Simulation summary

Crystal	Symmetry	Case	Theory	Remark	Result
Mg₂Cu₃Si	P6₃/mmc, hexagonal	-	DFT (r2SCAN)	not checked against measurements	Mg-s fraction of the projected DOS at the Fermi energy 8 %; PDOS_Mg-p(E_F)/ΣPDOS(E_F) 12 %; Cu-s fraction of the projected DOS at the Fermi energy 8 %; PDOS_Cu-p(E_F)/ΣPDOS(E_F) 19 %; Cu d-state weight in the summed PDOS at E_F 19 %; Si-s fraction of the projected DOS at the Fermi energy 2 %
hexagonal BN	-	nitrogen vacancy defect complexed with a boron vacancy defect, at the measured lattice, charge -1, spin 1/2, about C2v symmetry, nucleus: B with 3 N at 1.44 to 1.47 Å, 2.87 Å from the atom with the most spin, mean of 2 alike	DD-PBE0 on HSE06 geometries	-	isotropic component of the boron-11 hyperfine interaction -1.42 MHz; ¹¹B anisotropic hyperfine constant b (A∥ = a + 2b) 0.71 MHz; boron-11 quadrupole coupling constant (QCC) 3.65 MHz; integrated spin magnetization in the atom's Voronoi volume -0.002 electrons
bare Mo(110) surface	-	C atom (bonded to 2 H, C and Ru, and to Mo of the surface) of intact adsorbed RuCpEt(CO)2, 0.89 nm⁻² coverage	r2SCAN ΔSCF on r2SCAN+rVV10 geometries	its lab check passed, but had no case like this	C 1s XPS peak position on a Fermi-referenced binding-energy scale calibrated with one measured line 284.00 eV
an extra Ru atom in amorphous SiO2 with one OH group to six Si	-	charge +2, Fermi level at mid-gap, mean over cells' lowest sites	HSE06 on r2SCAN geometries	not checked against measurements; the glass is a bond-switching model	formation energy with μ_Ru set to the energy of an isolated Ru atom -0.88 eV
zinc-blende AlP	-	titanium at an interstitial site	DD-RSH-CAM	a lower state may be missing; a further charge may be stable; this method missed its lab check	minimum stable charge q_min 0.00 e
(100) surface of β-ZrF₄ with one ZrF₄ unit added	-	ligand transfer F* + SiCl4 → Cl* + SiFCl3, which hands Cl to the added Zr atom (originally bonded to 6 F), 1.54 nm^2 surface supercell	ωB97M-V//r2SCAN+rVV10	not checked against measurements	energy of adsorption before the reaction step (negative if bound) -0.46 eV; reaction energy from the separated reactants to the separated products -0.24 eV; energy change from the separated reactants to the products as adsorbed, desorption not included -0.71 eV; desorption energy (E_des) of the gas-phase product 0.47 eV
ThMn12-type TiBe₁₂	-	relaxed using the r2SCAN functional	DFT-PBEsol	-	ballistic conductance per unit area across the (001) plane 0.796 ×10¹⁵ S/m²; ballistic conductance per unit area across the (100) plane 0.479 ×10¹⁵ S/m²; ballistic conductance per unit area across the (110) plane 0.506 ×10¹⁵ S/m²; ballistic conductance per unit area across the (101) plane 0.742 ×10¹⁵ S/m²; ballistic conductance per unit area across the (111) plane 0.707 ×10¹⁵ S/m²
Ti(C2H4)CpCl2 adsorbed on Al-terminated Al3Ti(110)	-	-	r2SCAN+rVV10//rev-vdW-DF2	the same calculation in rev-vdW-DF2 missed its lab check; some starts fell apart, so it may be short-lived	ΔE_form (ref. Ti(s), CH₄(g), HCl(g), H₂(g)) 3.90 eV
neutral Co atom interacting with a neutral Bi atom in vacuum	-	head-on impact, CM-frame energies, lowest electronic state obtained	scalar-relativistic r2SCAN	not checked against measurements; r2SCAN's free Co atom has a configuration that isn't the lowest in CCSD(T); lacks spin-orbit coupling, which matters here	closest-approach distance at 1 eV 1.922 Å; closest-approach distance at 3 eV 1.826 Å; closest-approach distance at 10 eV 1.644 Å; closest-approach distance at 30 eV 1.420 Å; closest-approach distance at 100 eV 1.148 Å; closest-approach distance at 300 eV 0.905 Å
a-In–Ga–Zn–O with cation ratio In:Ga:Zn = 5:1:3	-	O atom (bonded to 4 In; 3.72 Å from the defect) at an O vacancy (charge 0; the missing O was bonded to 2 In, 1 Ga and 1 Zn; nearest metals In at 1.6 Å, In at 2.0 Å, Zn at 2.5 Å, Ga at 2.8 Å and Zn at 3.6 Å)	DFT (r2SCAN)	not checked against measurements; a learned potential made the glass; with the core hole its sign may differ	initial-state ΔBE(O 1s) vs. the O mean in the defect-free film -0.33 eV; initial-state O 1s core-level shift (CLS) from the same atom's binding energy in the pristine structure -0.01 eV
gas-phase reaction CF2CCHC(CF2)OH → CF2CCCCF2 + H2O	-	-	RPBE//PBE0-D3(BJ)	the same calculation in ωB97M-V missed its lab check on main-group barriers	activation enthalpy at 298 K (one step) 304.4 kJ mol⁻¹
pristine Cu₂O(111)	-	ordered monolayer of the phosphonic acid C10H6F17O3P (R-PO(OH)2 → RPO3H* + H*, R = 1H,1H,2H,2H-perfluorodecyl, H* on a surface anion), 3.23 × 10¹⁴ molecules/cm², 1 per cell	rev-vdW-DF2	a non-stoichiometric surface may be more stable; includes a rearrangement of the surface	n(gauche) for the tail bonds 0 per cell; average number of bonds to the surface 1 per molecule; O–Cu adsorption bond length (O of the molecule, Cu of the surface) 1.86 Å
substitutional Hf at a lattice site 3.9 Å below the stepped Ru(101̄5) surface	-	-	BEEF-vdW on rescaled rev-vdW-DF2 geometries	the same calculation in rev-vdW-DF2 missed its lab check on pure metals	E_sub (Hf replacing Ru, solid Hf and Ru as references) -0.95 eV
a shorted capacitor of tetragonal (P4mm) PbTiO3 (001) between Pt(001) electrodes	-	17 cation planes thick, ending in TiO2, at -3% biaxial strain, fcc Pt strained to fit the film, abrupt single-domain model	PBEsol with a finer k-mesh on r2SCAN+rVV10 geometries	the same calculation in HSE06 missed its lab check	electron Schottky barrier height with polarization pointing away from the interface 1.13 eV; electron injection barrier at the electrode to which the polarization points 1.31 eV; p-type SBH (polarization away from the interface) 0.63 eV; φ_Bp at the interface where P points from the film into the electrode 0.45 eV
gas-phase reaction TiH4 → TiH3 + H	-	-	a collision-limit estimate on CCSD(T)//PBE0-D3(BJ)	not checked against measurements	log10 of the upper limit to the high-pressure-limit rate constant (s⁻¹) at 200 °C -8.9; log10 of the upper limit to the high-pressure-limit rate constant (s⁻¹) at 300 °C -4.4; log10 of the upper limit to the high-pressure-limit rate constant (s⁻¹) at 400 °C -1.2
B on S's site in free-standing monolayer 1T-HfS2	-	-	hybrid DFT (HSE06)	the spin is unsure; such sites, shapes and spins missed their lab check	N_↑ − N_↓ (q = -1) 0.0 Bohr magnetons
the aqueous cleavage of the B-O bond of B(OH)2-OSi(OH)3 (a cluster model of borosilicate glass) by water (helped by ethylenediamine)	-	3 further explicit waters, etchant at 1 mol/L, associative path	ωB97M-V/SMD//B3LYP-D4	this method missed its lab check; in ωB97M-V/SMD it lies below a neighboring minimum, so is no barrier from that side	G_rel of the 2nd TS (2 H transfers, T = 25 °C, zero at isolated reactants) 30.6 kJ mol⁻¹
NiSi	Pnma	N trapped at a vacancy of Si, N next to 2 Si and 2 Ni, one Ni atom moved from its own site to a site of Si, including the vacancy's formation, N taken from NH3 with release of H2, removed Si referred to the pure element	DFT (r2SCAN)	not checked against measurements	E_sol (no ZPE) 3.86 eV; zero-point-corrected energy of solution ΔE_sol 3.46 eV
β-Si₃N₄	-	titanium replacing silicon, charge -1, spin 1/2, about Cs symmetry, nucleus: Si with 4 N at 1.73 to 1.74 Å, 4.58 Å from the atom with the most spin	PBEsol on HSE06 geometries	the isotropic part lacks core polarization	isotropic hyperfine constant a(²⁹Si) -19.6 MHz; axial spin-dipolar term b of the ²⁹Si A-tensor (A∥ = a_iso + 2b) -0.93 MHz
F atom transfer from adsorbed SiFI₃ to the Si-terminated NiSi₂(111) surface, leaving SiI₃*	-	-	r2SCAN+rVV10//rev-vdW-DF2	the same calculation in rev-vdW-DF2 missed its lab check; the path may rise further; only an estimate, as no saddle converged	E_TS − E_IS, with the adsorbed reactant as initial state 0.46 eV; apparent activation energy relative to the gas-phase reactant -0.21 eV
Ni5Al3	Cmmm	Ni-Al divacancy, with the a axis shorter than b	DFT (r2SCAN)	this method missed its lab check on diffusion in compounds; a lower path may exist	E_m (∥ a) 1.47 eV; total activation enthalpy of diffusion along [100], ΔH_f + ΔH_m, at stoichiometry and 300 °C 4.08 eV; a-direction migration barrier E_m (reference: lowest metastable intermediate on the path) 1.36 eV; migration energy E_m (∥ b) 1.28 eV; Q_b (formation plus migration), stoichiometric composition at 300 °C 3.89 eV; activation energy for b-axis migration, measured from the lowest-lying metastable configuration on the path 1.17 eV
amorphous-phase Ga₂O₃	-	Ga atom (neighbours O at 1.82, 1.86 and 1.90 Å; nearest metal Ga at 2.94 Å; 4.78 Å from the defect) with the most spin in its sphere at an O vacancy holding one H (charge 0; as H on metal; the missing O was bonded to 3 Ga; nearest metals Ga at 1.8 Å, Ga at 1.8 Å, Ga at 1.9 Å, Ga at 3.1 Å and Ga at 3.7 Å)	DFT (r2SCAN)	a learned potential made the glass; this form is never the stable one in HSE06	integrated s spin density within the atom's PAW sphere 0.128 electrons; p-projected spin density integrated over the atomic PAW sphere 0.122 electrons; local d spin magnetization in the PAW sphere 0.008 electrons
calcium- and hafnium-codoped wurtzite AlN, with 4.17% and 4.17% of cation sites occupied, respectively	-	zero stress, single Al₄₄Ca₂Hf₂N₄₈ SQS, homogeneous polarization switching via the nonpolar h-BN-like phase	r2SCAN+rVV10	-	mean anion displacement relative to the cations 1.160 Å; effective charge of an anion over its travel -2.98 e
bimolecular oxidative-addition reaction between PtCl₂(CO)₂(g) and CH₄(g) producing PtH(CH₃)Cl₂(CO)₂(g)	-	-	CCSD(T)//ωB97X-D3(BJ)	the same calculation in ωB97M-V missed its lab check on activation energies; its basis overbinds saddles with such heavy atoms, so the barrier is probably too low	singlet TS enthalpy relative to isolated reactants (T = 298 K) 211.2 kJ mol⁻¹
zinc-blende Si₀.₅Ge₀.₅	F4̄3m, cubic	hydrogen at an interstitial site complexed with phosphorus replacing germanium, an ordered alloy, charge 0, atom: Si with 1 H at 1.53 Å, 3 Ge at 2.37 Å and 1 P at 3.05 Å, 1.5 Å from the defect	r2SCAN ΔSCF	such values missed their lab check; one k-point can split like atoms by about 0.3 eV; the frozen core may make Si's shifts 10 to 20% too large; it gave Si-H's shift the wrong sign	Si 2p binding energy shift with respect to the pristine bulk -0.21 eV
amorphous InGaZnO4	-	Ga atom (bonded to 4 O; 3.71 Å from the defect) at an O vacancy holding two H (charge +2; as one H on metal and a hydroxyl; the missing O was bonded to 2 In, 1 Ga and 1 Zn; nearest metals Ga at 2.0 Å, In at 2.2 Å, Zn at 2.5 Å, In at 2.5 Å and Zn at 3.2 Å)	DFT (r2SCAN)	such values missed their lab check; a learned potential made the glass	⁷¹Ga quadrupolar coupling constant C_Q -20.5 MHz; η (EFG) 0.62
Ru₂Al₃	I4/mmm, tetragonal	Al_Ru–V_Ru defect complex	DFT-PBEsol	the same calculation in r2SCAN missed its lab check on diffusion in compounds; uses lower magnetic states in which it wasn't relaxed	E_f,eff (300 °C, stoichiometric composition) 3.56 eV
Lu3Ge4	Cmcm	r2SCAN structure, axes a < b < c	DFT-PBEsol	-	ballistic conductance per unit area across the (111) plane 0.316 ×10¹⁵ S/m²
Si-terminated C54-TiSi₂(111) with one Ti atom 1.0 Å below the surface replaced by Al	-	c > b > a cell setting	r2SCAN+rVV10 on rescaled rev-vdW-DF2 geometries	the same calculation in rev-vdW-DF2 missed its lab check on pure metals; the clean surface is partly reconstructed	E_sub (Al replacing Ti, solid Al and Ti as references) 1.99 eV; segregation energy E_seg with respect to the same type of site at a depth of 4.7 Å (negative if this site is favoured) -1.13 eV
methylated amorphous SiO2 (a model of SiOCH), with 2.8 Si-CH3 and 1.4 OH per nm²	-	bis(cyclopentadienyl)cobalt adsorbed, 1.45 nm² cell, gas at 10 Pa	transition-state theory on HSE06-D3(BJ)//r2SCAN+rVV10	not checked against measurements; one patch of a glass that a learned potential made; the slab may have a lower form	log10 of the equilibrium fractional coverage of the molecular (non-dissociated) precursor state at 250 °C, ignoring its reactions -6.9
gas-phase RuOCl fragmenting into RuCl and atomic oxygen	-	-	CCSD(T)//ωB97X-D3(BJ)	not checked against measurements; some of this molecule's thresholds have a large triples correction; a ground state's spin is unsure	D_0 4.81 eV
Ru substituting for one W atom at a depth of 1.5 Å in W(100)	-	-	r2SCAN+rVV10 on rescaled rev-vdW-DF2 geometries	the same calculation in rev-vdW-DF2 missed its lab check on pure metals	E_sub (Ru replacing W, solid Ru and W as references) 0.65 eV; segregation energy E_seg with respect to the same type of site at a depth of 4.6 Å (negative if this site is favoured) 0.03 eV